First-principles data

Crystal; System; Functional; Remark; Result
single oxygen vacancy near the interface between (100)-oriented orthorhombic Hf₀.₅Zr₀.₅O₂ and the amorphous Al₂O₃ beneath it; 1.3 Å into the amorphous Al2O3 from interface 1, total charge +1, reaction: H in the O vacancy → the vacancy + H on a nearby anion; HSE06; "one path at one site in one model; not checked against measurements"; "energy barrier from the initial state to the transition state 2.28 eV; Ea,rev 0.09 eV; total-energy change from initial to final state 2.18 eV"
dangling bond of N3≡Ga• type near the SiO₂ interface with both polar faces of GaN; 0.7 Å into the GaN from interface 1, the Ga face, (0001), of GaN against SiO2, total charge 0, reaction: among the atoms of Ga-H + HF, a step that breaks Ga-O and F-H and forms Ga-F and H-H; r²SCAN; "one path at one site in one model; a more direct path may be much lower; the H2 is bound to the site; an end point may not be fully relaxed; the top is that of the reactants' approach, before the bond breaks; the climb out of an intermediate well exceeds this barrier; more than one step, with one saddle converged; not checked against measurements"; energy barrier from the initial state to the transition state 0.29 eV
oxygen vacancy close to the Si(001)–SiO₂ interface in structural model 2; 1.4 Å into the Si from interface 1, total charge 0, reaction: Si-Si + HCl → Si-Cl + H-Si; RPBE; "one path at one site in one model; may include a change elsewhere in the stack; not checked against measurements"; "energy barrier from the initial state to the transition state 1.50 eV; Ea,rev 1.30 eV; total-energy change from initial to final state 0.20 eV"
unsaturated Ga bond with As_2O back-bonds near the interface of Al₂O₃ on cation-terminated In₀.₅Ga₀.₅As(001); 0.5 Å into the In0.5Ga0.5As from interface 1, the upper cation-terminated (001) face of In0.5Ga0.5As against Al2O3, total charge 0, reaction: among the atoms of Ga• + NH3, a step that breaks N-H and forms Ga-H and Al-O; LC-ωPBE; "one path at one site in one model; a more direct path may be much lower; an end point may not be fully relaxed; not checked against measurements"; energy barrier from the initial state to the transition state 1.78 eV
O vacancy in the near-interface region of crystalline monoclinic HfO₂(001) on amorphous SiO₂; 0.6 Å into the amorphous SiO2 from interface 2, total charge +1, reaction: H in the O vacancy → the vacancy + H on a nearby anion; HSE06; "one path at one site in one model; not checked against measurements"; energy barrier from the initial state to the transition state 2.57 eV
Si dangling bond with one back bond each to Ge, O and Si near the SiO₂/Si₀.₅Ge₀.₅(001) interface (Si₀.₅Ge₀.₅ strained to Si); 0.7 Å into the Si0.5Ge0.5 from interface 2, total charge 0, reaction: Si-H + H2O → Si-OH + H2; r²SCAN; "one path at one site in one model; an end point may not be fully relaxed; not checked against measurements"; "energy barrier from the initial state to the transition state 1.52 eV; Ea,rev 1.44 eV; total-energy change from initial to final state 0.08 eV"
O vacancy near the interface of SiO₂ on Si-strained Si₀.₇₅Ge₀.₂₅(001); 0.9 Å into the Si0.75Ge0.25 from interface 1, total charge 0, reaction: Si-Si + H2O → Si-OH + H-Si; RPBE; "one path at one site in one model; the bonds that change differ from those named; the reactants have a lower arrangement; not checked against measurements"; "energy barrier from the initial state to the transition state 0.48 eV; total-energy change from initial to final state -0.81 eV"
oxygen vacancy (V_O) in the vicinity of the GeO₂/Ge(001) interface; 5.1 Å into the amorphous GeO2 from interface 2, total charge 0, reaction: Ge-Ge + HF → Ge-F + H-Ge; HISS; "one path at one site in one model; may include a change elsewhere in the stack; not checked against measurements"; "energy barrier from the initial state to the transition state 1.16 eV; Ea,rev 2.34 eV; total-energy change from initial to final state -1.18 eV"
regular Hf-O bond in the near-interface region of HfSiO₄ on the (001) surface of Si; 1.4 Å into the amorphous HfSiO4 from interface 1, the upper (001) face of Si against HfSiO4, total charge 0, reaction: Hf-O + H2O → Hf-OH + H-O; HSE06; "one path at one site in one model; the bonds that change differ from those named; not checked against measurements"; "energy barrier from the initial state to the transition state 1.64 eV; Ea,rev 0.49 eV; total-energy change from initial to final state 1.15 eV"
N dangling bond (backed by two Si) near the interface of Si₃N₄ on the polar faces of Al₀.₂₅Ga₀.₇₅N; 2.4 Å into the amorphous Si3N4 from interface 2, the N face, (000-1), of Al0.25Ga0.75N against Si3N4, total charge 0, reaction: N-H + H′2 → N-H′ + HH′; r2SCAN+rVV10; "one path at one site in one model; an end point may not be fully relaxed; more than one step, with one saddle converged; not checked against measurements"; energy barrier from the initial state to the transition state 1.18 eV
Si_2O≡Si dangling bond near the Si(001)/HfO₂ interface; 0.4 Å into the Si from interface 1, the upper (001) face of Si against HfO2, total charge 0, reaction: Si-H → bare Si + H in a nearby bond; HISS; "one path at one site in one model; the same calculation in HSE06 missed its lab check"; energy barrier from the initial state to the transition state 3.07 eV
an As dangling bond (backed by two Ga and one As) near the interface of Al2O3 on As-terminated GaAs(001); 1.2 Å into the GaAs from interface 1, the upper As-terminated (001) face of GaAs against Al2O3, total charge 0, reaction: among the atoms of As• + HCl, a step that breaks Cl-H and forms As-H; r2SCAN+rVV10; "one path at one site in one model; a more direct path may be much lower; not checked against measurements"; "energy barrier from the initial state to the transition state 0.05 eV; Ea,rev 1.78 eV"
N dangling bond with three Ga back bonds close to the interface of Al₂SiO₅ on (0001) GaN; 1.0 Å into the GaN from interface 2, the N face, (000-1), of GaN against Al2SiO5, total charge 0, reaction: N-H + H′2 → N-H′ + HH′; RPBE; "one path at one site in one model; not checked against measurements"; "energy barrier from the initial state to the transition state 2.09 eV; Ea,rev 2.09 eV; total-energy change from initial to final state 0.00 eV"
N dangling bond (backed by three Si) near the interface of Si3N4 on Si(111); 5.2 Å into the amorphous Si3N4 from interface 1, total charge 0, reaction: N-H + H′2 → N-H′ + HH′; r2SCAN+rVV10; "one path at one site in one model; not checked against measurements"; "energy barrier from the initial state to the transition state 1.51 eV; Ea,rev 1.51 eV; total-energy change from initial to final state 0.00 eV"
regular Si–O bond near the SiO₂/Al₀.₂₅Ga₀.₇₅N interface on the polar faces; 1.4 Å into the amorphous SiO2 from interface 2, the N face, (000-1), of Al0.25Ga0.75N against SiO2, total charge 0, reaction: Si-O + H2 → Si-H + H-O; r²SCAN; "one path at one site in one model; the bonds that change differ from those named; the reactants have a lower arrangement; not checked against measurements"; energy barrier from the initial state to the transition state 2.93 eV